Calculated properties

When BHF(a) → BF(a) + H(a) on the Mo(111) facet is calculated with optB88-vdW//rev-vdW-DF2 (remark: not checked against measurements), the reaction energy (each species adsorbed separately) is -0.16 eV.

We ran rev-vdW-DF2//r2SCAN+rVV10 on the reaction [C2H3O2]* + RuCp2 → C5H5* + [C2H3O2]Ru(C5H5) (RuCp2 = bis(cyclopentadienyl)ruthenium) at a full inhibitor layer of acetic acid (bound by AcOH + OH* → C2H3O2* + H2O; 3.4 per nm²) on amorphous SiO2 surface bearing 4.1 OH groups per nm² (1.45 nm² cell) (remark: not checked against measurements; one patch of a glass that a learned potential made; the separated products may be too high; the slab has a lower form) and found that its reaction energy (from the separated reactants to the separated products) is 2.59 eV.

When the conversion of adsorbed CH3C(O)CC(CH3)O and adsorbed oxygen into adsorbed CH3C(O)CC(CH2)O and adsorbed OH on Ir(211) is calculated with rev-vdW-DF2 (remark: not checked against measurements), the reaction energy (each species adsorbed separately) is 0.17 eV.

We ran rev-vdW-DF2//r2SCAN+rVV10 on the etch step *RuBr + *Br → RuBr2(g) (the Ru is an adatom, and takes Br from the terrace) on Ru(0001) at a terrace loading of 1.0 Br/nm² (1.01 nm² cell) (remark: not checked against measurements; its electronic state is in doubt) and found that its reaction energy (to the adsorbed products, before desorption) is -0.04 eV.

We ran optB88-vdW//rev-vdW-DF2 on the surface reaction CH3CNCH3* → CH3NCCH2* + H* on the Si-terminated IrSi(011) surface (axes b < a < c) (remark: not checked against measurements) and found that its reaction energy (each species adsorbed separately) is 0.49 eV.

When the reaction MoI* → Mo* + I* on Si-terminated tetragonal MoSi2(112) is calculated with rev-vdW-DF2 (remark: this method puts whole depositions too far uphill), the reaction energy (each species adsorbed separately) is 0.73 eV.

We ran rev-vdW-DF2//r2SCAN+rVV10 on the reaction C6H13S* + H2O → HexSH + OH* at a full inhibitor layer of hexanethiol (bound by HexSH → C6H13S* + ½ H2; 6.1 per nm²) on clean Cu(111) (1.48 nm² cell) (remark: r2SCAN+rVV10 missed its lab check on layers' densities and losses) and found that its reaction energy (from the separated reactants to the adsorbed products) is 1.22 eV, its reaction energy (from the separated reactants to the separated products) is 1.76 eV and its desorption energy of the gaseous product is 0.54 eV.

We ran optB88-vdW//rev-vdW-DF2 on cleavage of hydrogen from surface-bound CH3CH2CH, with CH3CH2C and H both staying adsorbed, on NiSi2(111) terminated by silicon (remark: not checked against measurements) and found that its reaction energy (each species adsorbed separately) is 0.50 eV.

When the reaction [C4H9S]* + MoCl5 → Cl* + [C4H9S]MoCl4 at a full inhibitor layer of butanethiol (bound by BuSH + OH* → C4H9S* + H2O; 4.1 per nm²) on amorphous WO3 with 4.1 OH/nm² (model of the native oxide on W) (1.46 nm² cell) is calculated with optB88-vdW//r2SCAN+rVV10 (remark: not checked against measurements; one patch of a glass that a learned potential made; other bonds change too), the reaction energy (from the separated reactants to the separated products) is 0.86 eV.

When the reaction SiH2CH3* + H* → SiH2* + CH4(g) (elimination from an adsorbed fragment; the group's CH3 leaves with the other site's H) at the two atoms of one dimer (Si-SiH2CH3 and Si-H) on hydrogen-passivated (2×1) reconstruction of the silicon (001) surface, outside the reaction site (2.36 nm² cell) is calculated with rev-vdW-DF2//r2SCAN+rVV10 (remark: not checked against measurements), the reaction energy (to the separated products, at the best site found) is 1.07 eV.

When the reaction SiH3* → SiH2* + H* (decomposition of an adsorbed fragment; the group's H moves to a surface Si atom that is three or more bonds from its site, and its Si atom bonds to a surface Si atom that is bonded to its site) at the two atoms of one dimer (Si-SiH3 and Si-H) on otherwise clean Si(001)-2×1, with one C atom in the nearest like top site that isn't bonded to the site (2.36 nm² cell) is calculated with r2SCAN+rVV10 (remark: not checked against measurements; a bare dimer is flat rather than buckled in some state; other bonds change too; the product isn't quite the equation's), the reaction energy is 0.76 eV.

We ran r2SCAN+rVV10//rev-vdW-DF2 on the reaction cyclo[C(CF3)CHC(CF3)OSiO]* → SiOC(CF3)(CHC(CF3)(O))* on Rh(211) (remark: not checked against measurements; the slab's lower magnetic state isn't used) and found that its reaction energy (each species adsorbed separately) is 0.04 eV.